First-principles data

Calculations on Be_i in wurtzite GaN (charge +2, atom: N with 1 Be at 1.68 Å and 4 Ga at 2.03 to 2.10 Å, 1.7 Å from the defect) with r2SCAN yield a Bader charge of N (ground state) of -1.84 e and a change in the Bader charge of N (from the perfect crystal) of -0.23 e.